Calculated properties

compound	case	functional	remark	result
gaseous P(OEt)3	name: triethoxyphosphine	binary-encounter-Bethe (BEB) theory on Hartree-Fock orbitals with an ωB97M-V threshold	not checked against measurements	peak total electron-impact ionization cross section 22.7 Å²; electron energy at the peak of the ionization cross section 82 eV
polar orthorhombic (Pca21) ZrO2 with La on 12.5% of the cation sites, Ge on 6.25% of the cation sites and compensating vacancies on 3.12% of the O sites	stress-free, one quasi-random Zr26La4Ge2O62 cell, single domain, axis 1 the long one and 3 along the polarization as counted from fluorite	PBEsol	not checked against measurements; the polar phase is strongly distorted; a more distorted form of the stress-free polar phase is lower	elastic constant C44 54 GPa; elastic constant C55 39 GPa; elastic constant C66 73 GPa
beta-SiC	O replacing C	HSE06	-	distance from the O atom to its nearest neighbour, Si (charge 0) 1.98 Å; displacement of the O atom from the lattice site (charge 0) 0.04 Å
wurtzite GaN co-doped with Sr (8.33% of cation sites) and Ti (8.33% of cation sites)	stress-free, one quasi-random Ga40Sr4Ti4N48 cell	r²SCAN	the same calculation in r2SCAN+rVV10 missed its lab check	optical permittivity perpendicular to c 5.89; optical permittivity along c 6.14
Mo(110) with 3.6×10¹⁴ Cl/cm² on its terrace	etch step *MoCl3 + *Cl → MoCl4(g) (the Mo is an adatom, and takes Cl from the terrace), 1.12 nm² cell	RPBE//r²SCAN+rVV10	not checked against measurements; a structure isn't fully relaxed; its electronic state is in doubt; the open-shell product is less sure	desorption energy of the gaseous product 3.24 eV
SiCl4 on clean MgO(100)	coverage 0.71 per nm², intact	r²SCAN+rVV10	a bond of the surface opens	deformation energy of the surface 1.35 eV; deformation energy of the adsorbate 3.74 eV; interaction energy of the deformed adsorbate and surface -6.65 eV; nonlocal dispersion term of the adsorption energy -0.44 eV; zero-point energy change on adsorption 0.03 eV; highest harmonic wavenumber of the adsorbate 842 cm-1
third transition state in the aqueous cleavage of the Si-N bond of Si(NH2)2F-NHSiH3 (a cluster model of silicon nitride) by HF with H3O⁺	3 further explicit waters, etchant at 1 mol/L, its parts already together, associative path; at this point: H transfer	B3LYP-D4/C-PCM	-	Si-N distance (bond to the leaving group) 1.801 Å; magnitude of the imaginary frequency 505 cm-1
bare TiN(100)	TiCl4 adsorbed on a full inhibitor layer of bis(dimethylamino)dimethylsilane (bound by SiMe2(NMe2)2 → SiC4H12N* + C2H6N*; 1.1 per nm²), 1.78 nm² cell, gas at 10 Pa	transition-state theory on optB88-vdW//r²SCAN+rVV10	not checked against measurements; with estimated vibrations	log10 of the equilibrium fractional coverage by the intact molecule, ignoring reactions (250 °C) 0.0